Calculated properties

BeB12N2 in R-3m by r²SCAN → r2SCAN electronic dielectric constant 6.41
Zn₈TeSe₂S₅ in No. 1 by r²SCAN → r2SCAN electronic dielectric constant 5.95